Crystal; System; Functional; R(B-N) in the transition-state geometry, new bond [Å]; d(N–H) at the TS (bond cleaved) [Å]; d(B–Cl) at the TS (bond cleaved) [Å]; Lower bound on the TS imaginary frequency [cm⁻¹]
beta-Si₃N₄ (0001) surface, 6.0 NH₂/nm² + 6.0 NH/nm²; "reaction N-BCl2* + NH3 + NH3 → N-BCl(NH2)* + NH3·HCl (co-reactant's ligand exchange; following N-H* + BCl3 → N-BCl2* + HCl; the grafted B is bonded to one NH of the surface), 1.50 nm² cell"; r²SCAN+rVV10; 1.48; 1.32; 3.66; 608